Calculations on the (010) face of WMo (space group Imma, No. 74) (thickness t = 8.9 Å) with DFT-LDA yield a density of states within about 0.2 eV of the Fermi level of 0.819 states/eV per atom. Calculations on the (11-20) surface of TaNbC2 (space group P-6m2) (5.6 Å film) with revPBE yield a density of states within about 0.2 eV of the Fermi level of 0.268 states/eV per atom. With optB88-vdW, we obtain for a (110) film of LaSe (about 8 Å thick) a density of states within about 0.2 eV of the Fermi level of 0.613 states/eV per atom. Calculations on a sheet of Hf2SSe2Te (space group Cm) (1 layer) with rev-vdW-DF2 (remark: doubtful: differences from other cells or methods may come from unequal k-meshes, smearings or other settings) yield a density of states within about 0.2 eV of the Fermi level of 0.103 states/eV per atom. With r²SCAN, we obtain for Ti2SeS (space group Imm2) (remark: doubtful) a density of states within about 0.2 eV of the Fermi level of 0.175 states/eV per atom. With r²SCAN, we obtain for the (100) face of LaIrSi₃ (space group I4mm, No. 107) (thickness t = 6.4 Å) (remark: doubtful) a density of states within about 0.2 eV of the Fermi level of 0.339 states/eV per atom. Calculations on a (100) film of Pt₂GeSi (thickness ≈ 8 Å, indexed as {110} in the underlying tetragonal cell, Ta substituted for the outermost Ge) with PW91 yield a density of states within about 0.2 eV of the Fermi level of 0.456 states/eV per atom. With DFT-LDA, we obtain for L21 MnCo₂Sb (remark: doubtful) a density of states within about 0.2 eV of the Fermi level of 0.424 states/eV per atom and a spin polarisation near the Fermi level of 5.58 %. Calculations on niccolite (NiAs) with r²SCAN+rVV10 yield a density of states within about 0.2 eV of the Fermi level of 0.477 states/eV per atom and a mean Fermi velocity of 6.519 10⁵ m/s. Calculations on AuSn₂Sb₂ (space group Aea2, No. 41) with GGA-PBE (remark: doubtful) yield a density of states within about 0.2 eV of the Fermi level of 0.483 states/eV per atom. With GGA-PBE, we obtain for TiTaC2 (space group R-3m) a density of states within about 0.2 eV of the Fermi level of 0.287 states/eV per atom. With PBE+D3(BJ), we obtain for 3R-NbS₂ a density of states within about 0.2 eV of the Fermi level of 0.860 states/eV per atom and a mean Fermi velocity of 2.492 10⁵ m/s.